Simulation summary

* YbPdPb(10-10) surface (No. 189), 20.3 Å film: HSE12s (remark: doubtful) density of states within about 0.2 eV of the Fermi level 0.411 states/eV per atom
* Pd4Au5 (I4/mmm), (100) surface, 17.0 Å film: r2SCAN density of states within about 0.2 eV of the Fermi level 0.592 states/eV per atom
* Hf4NbC5 (No. 87): r2SCAN density of states within about 0.2 eV of the Fermi level 0.181 states/eV per atom
* Ti5CN4(110) surface (No. 139), 8.4 Å film: r2SCAN+rVV10 density of states within about 0.2 eV of the Fermi level 0.387 states/eV per atom